{"compound": "dissociation of adsorbed AlH(CH3)2I into Al(CH3)2I* and H* on Al-terminated θ-CuAl2(001)", "method": "rev-vdW-DF2", "d_TS(Al-H), breaking bond [Å]": 2.49, "abs(ν_imag) at the TS, rigid slab [cm^-1]": 20, "transition-state net Bader charge of the adsorbate [e]": -0.95, "ZPVE correction to the forward barrier height [eV]": -0.04}